Calculated properties

Crystal; Symmetry; Case; Method; Remark; Isotropic ⁶³Cu hyperfine coupling a [MHz]
bixbyite In₂O₃; Ia-3; Cu_In defect, charge -1, spin 1/2, on the In site with 6 O at a mean 2.19 Å, about C2 symmetry, nucleus: Cu with 4 O at 1.99 to 2.17 Å, part of the defect and with the most spin; PBEsol on HSE06 geometries; "transition-metal guests' couplings missed their lab check; much of the isotropic part may be the PAW potential's error; the orbital term is left out, and may be large"; -287